Task: estimate the DFT-PBEsol result for a neutral manganese vacancy defect in MnPdNi2 (P4/mmm) (supercell of 32 atoms).
Answer: mean radial displacement of the defect's first coordination shell (positive outward) -0.034 Å and maximum change in position of a host atom 0.088 Å

Task: estimate the DFT (r2SCAN) result for a manganese-on-copper substitution in CoAg2Cu (Pmm2) (with 25% manganese) (remark: doubtful: the cells may be in different spin or electronic states, so their differences needn't come from the stated change).
Answer: N(E) within ~0.4 eV of E_F 0.449 states/eV per atom, spin polarization near E_F -34.48 % and net μ_spin per cell 11.6 μ_B

Q: What does HISS give for Hf2CoAu (100) (P21/m) (10.0 Å slab)?
A: The calculated E_g is 0.00 eV.

Q: What does DFT-PBEsol give for a silver-on-magnesium substitution (next to 6 Mg and 8 Sc) in Mg5Sc6Al (Cmmm) (sublattice concentration 1/15)?
A: The N(E) within ~0.4 eV of E_F is 0.966 states/eV per atom.

Q: What does DFT (r2SCAN) give for a neutral Cd vacancy (site 3 of 3) in Cd3Hg2ZnS6 (P3m1) (48-atom cell)?
A: The mean radial displacement of the defect's first coordination shell (positive outward) is -0.153 Å and the maximum change in position of a host atom is 0.237 Å.

Q: What does MACE-MPA-0 (machine-learned potential) give for Ti7Rh (Immm) (remark: without LO-TO splitting)?
A: The highest optical phonon frequency at Γ is 236 1/cm.

Q: What does mBEEF give for FrK2As (110) (Fm-3m) (11.7 Å slab) (remark: doubtful: it includes the strain energy of another functional's geometry)?
A: The surface energy γ is 0.22 J/m^2.

Q: What does mBEEF give for TiNb2Mn3 (110) (P4/mmm) (6.4 Å slab) (remark: doubtful)?
A: The vacuum work function is 4.48 eV.

Task: estimate the hybrid DFT (HSE06) result for a neutral S vacancy (site 2 of 2) in KCrS2 (R3m) (28-atom cell, from the pure elements) (remark: doubtful: it includes the strain energy of another functional's geometry).
Answer: E_f 3.19 eV

Q: What does PET-OMat-S+D3(BJ) (machine-learned potential) give for BaPb2Br3I3 (P-6) (remark: doubtful: the cell and its end members may not have kept one structure)?
A: The mixing enthalpy with respect to P-62m BaBrI and P-62m PbBrI is 7.403 meV/atom.

Q: What does HSE12 give for GaAl4P2As3 (100) (Imm2) (7.9 Å slab)?
A: The electron affinity is 3.96 eV.

Q: What does HISS give for an isolated sheet of lanthanum iodide (Cmcm) (1-layer-thick film)?
A: The calculated minimum direct energy gap is 3.370 eV.

Task: estimate the DFT (r2SCAN) result for Mn2AlSi (100) (I4/mmm) (3.7 Å slab).
Answer: surface energy γ 1.48 J/m^2

Q: What does DFT-PBEsol give for KFeAs (100) (P4/nmm) (3.8 Å slab) (remark: doubtful)?
A: The spin polarization near E_F is -47.66 %.

Q: What does HISS give for Zr3NO (0001) (R-3) (15.6 Å slab)?
A: The calculated E_g is 0.00 eV.

Task: estimate the DFT (r2SCAN) result for a lead-on-indium substitution in Zr5In2Sn (I4/mcm) (sublattice concentration 1/8).
Answer: unit cell dimension a 7.590 Å, lattice parameter c 12.72 Å, mean distance between the dopant and its 9 nearest neighbours 3.012 Å and per-atom volume change ΔV/V_0 0.275 %